Crystal & Symmetry & Case & Functional & Remark & ⁹¹Zr Fermi contact term A_iso [MHz] \\
\hline
monoclinic ZrO2 & P21/c & Nb on Zr's site next to Y on Zr's site, charge -1, spin 1/2, about C1 symmetry, nucleus: Zr with 7 O at 2.05 to 2.28 Å, 3.42 Å from the atom with the most spin & r²SCAN on HSE06 geometries & hardly checked against measurements for such a metal; the isotropic part is numerically unsure by about 3 MHz; the isotropic part lacks core polarization; in a test radical the isotropic part was over 25% off the all-electron value & -9.50 \\